First-principles data

Calculations on Nb3S2Te4 (P3m1) with rev-vdW-DF2 yield a formation energy per atom of -0.6 eV atom⁻¹.
Calculations on MgGeTeO6 (P312) with SCAN yield an effective mass of electrons of 0.37 m₀.
With PBEsol+SOC, we obtain for Hg3MnSe4 (P-43m) (collinear AFM, moments changing sign from one (110) plane to the next) a highest spin moment of any atom of 4.066 Bohr magnetons, a maximum absolute m_orb over all atomic sites of 0.012 Bohr magnetons and an E − EFM (FM-initialized reference) of -41.19 meV per Mn atom.
With PET-OMAD-S (machine-learned potential), we obtain for HfPb2S4 (Pbam) a modulus of rigidity (Hill average) of 20.90 GPa, a Hill Young's modulus EH of 54.45 GPa, a Hill-averaged Poisson ratio of 0.302, an aggregate compressional wave velocity VP of 3.210 km s⁻¹, a vt (polycrystal) of 1.708 km s⁻¹ and a Debye characteristic temperature from elastic data of 197.3 K.
With AM05, we obtain for AlPt2Cr (P4/mmm) a calculated energy gap of 0.0 eV.
Calculations on FePd2Co2 (I4mm) with AM05 yield a total magnetic moment per atom of 1.3 μB/atom.
Calculations on CoFeTaTi (F-43m) with r2SCAN+SOC yield a total magnetic moment per atom of 0.5 μB/atom.
With DFT-PBEsol, we obtain for Al7N3Sb2As2 (P1) an atomic volume of 17 Å³/atom.